DFT results

formula	symmetry	theory	remark	energy of formation [eV/atom]
TaNbSe5	P2/m	rSCAN	doubtful: it includes the strain energy of another functional's geometry	-0.5